Computed values

Task: estimate the DFT-r2SCAN result for an O atom (bonded to 2 In and 3 Zn; 3.42 Å from the defect) at an O vacancy (charge 0; the missing O was bonded to 1 In, 1 Ga and 1 Zn; nearest metals Ga at 1.5 Å, Zn at 1.7 Å, In at 2.1 Å, Ga at 2.8 Å and Ga at 3.3 Å) in underdense amorphous InGaZnO4 of density 5.53 g/cm³ (remark: such values missed their lab check; a learned potential made the glass).
Answer: NQCC C_Q for ¹⁷O -1.54 MHz and quadrupole asymmetry parameter η 0.57